First-principles data

a (001)-oriented β-zirconium monosilicide surface [Cmcm, no. 63] (9.4 Å thin film) was studied in LDA, where its vacuum work function equals 3.85 eV.
Within r2SCAN, a (010)-oriented Sn₂CuAu surface [Imm2, no. 44] (16.0 Å thin film) is found to have a vacuum work function of 4.56 eV.